Computed values

According to PET-OMAD-S (machine-learned potential), a free-standing 2D crystal of TaMoS₄ (-0.8% equibiaxial in-plane strain) has an energy relative to the unstrained cell of 1.702 meV/atom and a mean in-plane stress, positive in tension of -1.142 N/m.
At the GFN1-xTB (tight binding) level, Al₅NP₄ in Imm2, orthorhombic (+1.6% axial strain along [010] at fixed cross-section) shows an energy relative to the unstrained cell of 2.049 meV/atom and a uniaxial stress, positive in tension of 2.077 GPa.
At the SevenNet-l3i5 (machine-learned potential) level, HfZr₂TaMo₂ in Imm2, orthorhombic ((001) biaxial strain, ε = -3%) shows an energy relative to the unstrained cell of 20.89 meV/atom and a mean in-plane stress, positive in tension of -5.865 GPa.
At the GGA-PBE level, Ba₂BiTaO₆ in Pmm2, orthorhombic (under uniaxial strain of +2% in the [001] direction) shows an energy relative to the unstrained cell of 0.789 meV/atom and a uniaxial stress, positive in tension of 0.700 GPa.